DFT results

At the PBEsol level, monoclinic TaWMo2N4 [C2] shows a near-Fermi-level density of states (DOS, window half-width ≈ 0.4 eV) of 0.504 states/eV per atom.
According to N12, tetragonal Pd12Ag3Cu [P4/mmm] has a near-Fermi-level density of states (DOS, window half-width ≈ 0.4 eV) of 0.978 states/eV per atom.
At the HSE06 level, trigonal ZrB2 [P-3m1] shows a near-Fermi-level density of states (DOS, window half-width ≈ 0.4 eV) of 0.077 states/eV per atom.
According to PBEsol+U, the Li_Ca defect in rhombohedral Ca2RuZn3 [R-3m] (on 1 of 8 sublattice sites) has a near-Fermi-level density of states (DOS, window half-width ≈ 0.4 eV) of 0.447 states/eV per atom.
According to HSE06, Sn substituting for Sb (5-fold site) in Sr2MgIr4Sb3 [P-4m2] (1 in 12) has a near-Fermi-level density of states (DOS, window half-width ≈ 0.4 eV) of 0.386 states/eV per atom.
According to HISS, the Vac_Ge (q = 0) defect in hexagonal Fe6Ge2P [P-62m] (27 atoms/cell) has a near-Fermi-level density of states (DOS, window half-width ≈ 0.4 eV) of 0.291 states/eV per atom, a spin polarization P close to the Fermi level of -7.08 %, a M_tot per cell of 46.92 μB and a largest atomic spin magnetic moment of 2.994 μB.
At the MN15-L level, cubic AuIn2 [Fm-3m] shows a near-Fermi-level density of states (DOS, window half-width ≈ 0.4 eV) of 0.313 states/eV per atom.
At the r2SCAN+rVV10 level, Ni substituting for Pt (site 1 of 5) in VPt14Zn [P4/mmm] (1 in 28) shows a near-Fermi-level density of states (DOS, window half-width ≈ 0.4 eV) of 1.010 states/eV per atom, a spin polarization P close to the Fermi level of -0.05 %, a M_tot per cell of 2.642 μB and a largest atomic spin magnetic moment of 1.051 μB.